Simulation summary

scalar-relativistic Hartree-Fock gives an isolated pair of neutral Cr and Pb atoms (lowest electronic state found, relative to the separate atoms) (remark: not checked against measurements) an interaction energy (0.3 Å apart) of 10876.3 eV, an interaction energy (0.35 Å apart) of 7222.3 eV, an interaction energy (0.4 Å apart) of 4928.5 eV, an interaction energy (0.45 Å apart) of 3487.3 eV, an interaction energy (0.5 Å apart) of 2538.4 eV and an interaction energy (0.6 Å apart) of 1395.4 eV.
PBEsol ΔSCF on r²SCAN geometries predicts that a nearest-neighbor N$_{\mathrm{O}}$–N$_{\mathrm{O}}$ pair in argutite (germanium dioxide) (charge +2, atom: Ge with 4 O at 1.72 to 1.97 Å and 1 N at 1.82 Å, 1.8 Å from the defect) (remark: such values missed their lab check) has a core-level Ge 2p binding-energy shift (relative to the perfect crystal) of 0.61 eV.
PBEsol + Landauer transport gives C interstitial at the asymmetric Σ17 (1 $\bar{5}$ 5)/($\bar{7}$ $\bar{1}$ 1) grain boundary in bcc Mo (misorientation 61.9°) (site ranked 1 of 64 from the most stable by a learned potential, 0.71 solute atoms per nm²) (remark: the same calculation in r2SCAN missed its lab check on pure metals' clean boundaries) a specific resistance added to the clean boundary's of 0.064 fΩ m², a specific resistance of 0.963 fΩ m², a mean electron reflection probability (incident from the (1 -5 5) grain) of 53.3 %, a mean electron reflection probability (incident from the (-7 -1 1) grain) of 55.7 % and a Landauer conductance per area of 0.5658 ×10¹⁵ S/m².
HSE06 on r²SCAN geometries gives an In atom (bonded to 5 O; to 6 O without the defect; 2.56 Å from the defect) at an O vacancy holding two H (charge +2; as one H on metal and a hydroxyl; the missing O was bonded to 2 In, 1 Ga and 1 Zn; nearest metals Ga at 1.9 Å, In at 2.2 Å, In at 2.6 Å, Zn at 2.6 Å and Zn at 3.5 Å) in low-density non-crystalline InGaZnO$_4$ (mass density 4.75 g/cm³) (remark: such values missed their lab check, which had only other elements; a learned potential made the glass) a quadrupole coupling C_Q of ¹¹⁵In of 265 MHz.
scalar-relativistic PBE0 predicts that an isolated pair of neutral P and Pb atoms (lowest electronic state found, relative to the separate atoms) (remark: not checked against measurements; lacks spin-orbit coupling, which matters here) has an interaction energy (1.6 Å apart) of 9.735 eV, an interaction energy (1.8 Å apart) of 2.081 eV, an interaction energy (2 Å apart) of -1.132 eV and an interaction energy (2.2 Å apart) of -2.197 eV.
HSE06 predicts that a V$_{\mathrm{Hf}}$ center in hafnium oxide (Pca2$_1$) (net spin 1 μB at charge -1 and 0 μB at charge -2) (remark: the carrier changes its orbital on the way; such barriers missed their lab check, and real ones can be far lower) has a classical capture barrier from the configuration-coordinate curves (electron capture at charge -1) of 1.25 eV, a Marcus capture barrier (electron capture at charge -1) of 1.16 eV and a Marcus capture barrier (hole capture at charge -2) of 0.02 eV.
ωB97X-D3(BJ) gives gaseous LaI3⁺ (doublet, rearranged, cation of: lanthanum triiodide) a zero-point energy of 0.047 eV.
CCSD(T)//ωB97X-D3(BJ) predicts that the reaction ReOF$_3$(g) + e⁻ → ReF$_3$⁺(g) + O(g) + 2e⁻ (remark: not checked against measurements) has a thermochemical threshold energy at 0 K of 15.16 eV.
BEEF-vdW on rev-vdW-DF2 geometries gives an ordered monolayer of the carboxylic acid C12H22O2 (R-COOH → RCOO* + ½ H2, R = undec-10-enyl) on clean Cu(111) (5.21 molecules per nm², 2 per cell) (remark: not checked against measurements) a reaction energy per molecule (from the uncoated surface and the gas, negative if favourable) of -0.97 eV and a work function of the uncoated surface of 4.99 eV.
optB88-vdW//r²SCAN+rVV10 predicts that tetrakis(dimethylamido)hafnium adsorbed on a full inhibitor layer of 2,2,6,6-tetramethyl-3,5-heptanedione (enol) (bound by Hthd → C11H19O2* + ½ H2; 1.3 per nm²), less one molecule per cell, on bare W(110) (1.48 nm² cell) (remark: not checked against measurements) has a molecular adsorption energy (negative if bound) of -2.79 eV.
binary-encounter-Bethe (BEB) theory on Hartree-Fock orbitals with an ωB97M-V threshold predicts that gaseous Co(OAc) (name: (acetato)cobalt) (remark: not checked against measurements; Hartree-Fock's electronic state may differ from DFT's) has a total electron-impact ionization cross section at 50 eV of 8.57 Å², a total electron-impact ionization cross section at 70 eV of 9.43 Å², a total electron-impact ionization cross section at 100 eV of 9.58 Å², a total electron-impact ionization cross section at 200 eV of 8.29 Å², a total electron-impact ionization cross section at 500 eV of 5.31 Å² and a total electron-impact ionization cross section at 1000 eV of 3.36 Å².
RPBE on r²SCAN geometries gives 1/2[10$\bar{1}$](111) slip in titanium aluminide (P4/mmm) (remark: not checked against measurements) a unstable stacking fault energy (also relaxed sideways) of 702 mJ/m².
LAK on r²SCAN geometries predicts that a Zn atom (bonded to 4 O; 3.93 Å from the defect) at an O vacancy (charge 0; the missing O was bonded to 1 In, 1 Ga and 1 Zn; nearest metals Ga at 1.5 Å, Zn at 1.7 Å, In at 2.4 Å, Zn at 3.2 Å and In at 3.7 Å) in In-Ga-Zn oxide (amorphous, 5:1:6 metal atomic ratio) (remark: such values missed their lab check; a learned potential made the glass) has a quadrupole coupling C_Q of ⁶⁷Zn of 35.1 MHz.
r²SCAN+rVV10//rev-vdW-DF2 predicts that SiHCH$_2$CHCH$_2$(a) → CH$_2$CHCH$_2$(a) + SiH(a), NiSi(111), Ni/Si termination (remark: not checked against measurements; the surface itself rearranges) has a reaction energy (each species adsorbed separately) of -1.01 eV.
PBE0-D3(BJ)//ωB97X-D3(BJ) gives the gas-phase dissociative ionization e⁻ + TiI4 → TiI3 + I⁺ + 2 e⁻ (remark: not checked against measurements; includes a large, rough spin-orbit shift) a thermochemical threshold energy at 0 K of 12.80 eV.
PBEsol gives Si randomly substituted for Nb in niobium disilicide (P6$_2$22) (5.8 per 100 lattice sites, or 17% of the Nb sites) (remark: many defects may have changed form on relaxing) a density of 5.25 g/cm³ and a volume change from the perfect crystal with as many sites (uncertain by 0.5 points or more) of 0.7 %.